FeVSbO6 (P42nm)
functional: r2SCAN+U
formation energy from the elements: -2.0 eV/atom

CsZnH3 (cesium zinc hydride) (#14)
functional: DFT-r2SCAN
average vibrational frequency of the cesium atoms: 50 cm^-1
average vibrational frequency of the zinc atoms: 121 cm^-1
average vibrational frequency of the hydrogen atoms: 926 cm^-1